Within revPBE, an atomically thin sheet of In₂TeSe (remark: doubtful) is found to have an electron affinity of 4.22 eV.

Within PBEsol+D3(BJ), an atomically thin sheet of AuBr (gold monobromide) (P4₂/ncm) (4-layer) is found to have an electron affinity of 3.72 eV.

Mg₂ZnO₃ (001) (Immm) (4.5 Å thick) was studied in DFT (PBEsol), where its electron affinity equals 3.49 eV.

Within PW91, wurtzite magnesium telluride (112̄0) (P6₃mc) (16.0 Å thick) is found to have an electron affinity of 3.26 eV.